DFT results

Within r2SCAN meta-GGA, B11 TiCu is found to have a density of states within about 0.2 eV of the Fermi level of 0.566 states/eV per atom and a mean Fermi velocity of 4.012 10⁵ m/s.